DFT results

Task: estimate the HSE result for betaII-lithium manganese silicate.
Answer: ΔH_f -2.5 eV atom⁻¹